| Compound | Space group | System | Theory | Computed energy gap [eV] | experiment |
|---|---|---|---|---|---|
| K$_{3}$LuBi$_{2}$O$_{8}$ | No. 164 | - | DD-r2SCANH | 4.19 | - |
| K$_{2}$PdO$_{3}$ | No. 12 | - | hybrid DFT (HSE06) | 2.18 | - |
| BaSnZnSb$_{2}$ | No. 36 | P = 2 GPa | hybrid DFT (HSE06) | 0.00 | - |
| CrTi$_{2}$SiC$_{4}$ | No. 156 | - | r2SCAN+SOC | 0.00 | - |
| NiPtCl$_{6}$ | No. 148 | - | hybrid DFT (HSE06) | 2.41 | - |
| Sr$_{2}$YAuO$_{6}$ | No. 225 | fixed Ba$_{2}$YAuO$_{6}$ cell | DFT (r2SCAN) | 2.18 | - |
| CaCd$_{7}$O$_{8}$ | No. 156 | - | evGW0@r2SCAN | 1.09 | - |
| Sc$_{2}$LaAl$_{9}$ | No. 166 | - | DFT-PBEsol | 0.00 | - |
| A-type Y$_{2}$O$_{3}$ | No. 164 | P = 8 GPa | QSGW | 7.21 | Y2O3 (cubic, Ia-3) at ambient pressure: band gap 5.6 eV |
| NaBeAs | No. 129 | - | DFT (r2SCAN) | 1.80 | - |
| Tl$_{2}$O$_{2}$ClI | No. 25 | +2.4% (001) biaxial strain | HSE06+D3(BJ) | 0.71 | - |
| LuCuSi | No. 186 | - | hybrid DFT (HSE06) | 0.00 | - |
| Pt$_{2}$CdAl | No. 123 | fixed Pt$_{2}$CdZn cell | DFT (r2SCAN) | 0.00 | - |
| Ba$_{3}$OSe$_{2}$ | No. 164 | - | MS0 | 2.36 | - |
| Sr2LaBiO6 | R-3 | on the lattice of Ca2LaBiO6 | HISS | 5.09 | - |
| MnPt5 | Cmmm | - | hybrid DFT (HSE06) | 0.00 | - |
| ZrTa$_{2}$W$_{3}$ | No. 10 | - | hybrid DFT (HSE06) | 0.00 | - |
| Hg$_{3}$Sn$_{2}$Se$_{4}$Te | No. 160 | - | vdW-DF3-opt2 | 0.00 | - |
| HfWSi | P4/nmm | - | DFT (r2SCAN) | 0.00 | - |
| rhombohedral KNbO$_{3}$ | No. 160 | - | TASK | 3.19 | - |
| Hf2 Ir1 O8 V1 | Cmm2 | lattice fixed to that of Hf2NbIrO8 | hybrid DFT (HSE06) | 1.24 | - |
| L12 Ni3Fe | Pm-3m | - | WC | 0.00 | - |
| AgHg$_{2}$InSe$_{3}$S | No. 8 | - | r2SCAN+SOC | 0.00 | - |
| KTl$_{2}$TaO$_{4}$ | No. 8 | - | TPSSh | 3.79 | - |